Formula & Symmetry & Case & Theory & Remark & Result \\
\hline
an extra Sn atom in amorphous W36Si14N50 & - & relaxed from the largest voids, mean over sites & r2SCAN & a learned potential made the glass & Bader charge of Sn at the saddle point of the lowest-barrier hop 1.09 e; volume of the Bader basin of Sn at the easiest hop's saddle 18.4 Å³; local moment on the Sn atom at the top of the lowest migration barrier 0 Bohr magnetons; distance from Sn to its nearest atom at the easiest hop's saddle 2.20 Å \\
zirconium(IV) carbide & Fm$\bar{3}$m & single additional Sn atom, having taken the site of one C, which it pushed off & r2SCAN & - & Bader charge on Sn -0.49 e; local magnetic moment on Sn 0 Bohr magnetons; relaxation volume 27.0 Å³; closest Sn-C contact 2.23 Å; closest Sn-Zr contact 2.60 Å \\
Mo$_{3}$Al & Pm$\bar{3}$n & Sn-for-Mo substitution ($\mathrm{Sn_{Mo}}$) & r2SCAN & - & Bader charge on Sn -0.49 e; local magnetic moment on Sn 0 Bohr magnetons; relaxation volume 6.9 Å³; closest Sn-Mo contact 2.60 Å; closest Sn-Al contact 2.81 Å \\
dipalladium silicide & P$\bar{6}$2m & Sn hopping between interstitial positions & r2SCAN & - & net Bader charge of the Sn atom in the transition state 0.74 e; magnetic moment of Sn at the transition state 0 Bohr magnetons; transition-state relaxation volume 32.4 Å³; closest Sn-Pd contact in the saddle-point configuration 2.57 Å; closest Sn-Si contact in the saddle-point configuration 2.80 Å \\
alpha-SnO & P4/nmm & K on Sn's site next to Y on Sn's site, charge 0 & r2SCAN & - & QTAIM charge of a single Sn atom 3.3 Å away from the defect centre 1.32 e; QTAIM charge of a single Sn atom 3.9 Å away from the defect centre 1.30 e; q$_{Bader}$(Sn) averaged over 2 atoms 4.2 Å from the defect center 1.33 e; q$_{Bader}$(Sn) averaged over 2 atoms 4.8 Å from the defect center 1.31 e; QTAIM charge of a single Sn atom 4.9 Å away from the defect centre 1.31 e; QTAIM charge of a single Sn atom 5.5 Å away from the defect centre 1.30 e \\
hafnium(III) nitride & Fm$\bar{3}$m & vacancy-assisted Sn migration, on N's site, paired with a vacancy of N & r2SCAN & - & Bader charge of Sn in the lowest-energy configuration -1.46 e; Sn magnetic moment in the lowest-energy configuration 0 Bohr magnetons; ΔV$_{rel}$ (ground state) 22.0 Å³; minimum Sn-Hf distance in the ground state 2.52 Å; minimum Sn-N distance in the ground state 3.19 Å \\